First-principles data

LiSr₂AgO₄ (P4/mmm, #123) by r2SCAN meta-GGA => ab-plane hole mass 1.1 m_e, mh* (∥ c) 3.5 m_e